DFT results

According to DFT-PBEsol, the L10 NiFe (101) surface (space group P4/mmm, #123) (8.2 Å thick) has a calculated energy gap of 0.00 eV.
According to DFT (r2SCAN), trigonal Cs1 F6 Rb1 Zr1 (space group P-3m1, #164) has a calculated energy gap of 7.57 eV.
At the DFT-PBE level, Si substituting for As in In2PAs (space group C222) (under +1% of biaxial strain in the (110) plane ({100} on the underlying cubic axes), 1 in 8) shows a lattice constant a of 5.984 Å, a b-axis length of 6.137 Å, a cell length c of 6.131 Å, a mean dopant–neighbour distance over the 4 closest atoms of 2.597 Å and a lattice volume change on a per-atom basis of -0.266 %.
According to DFT-PBE, rhombohedral ordered GeTe0.75S0.25 (space group R3m, #160) has an enthalpy of formation of -0.11 eV/atom.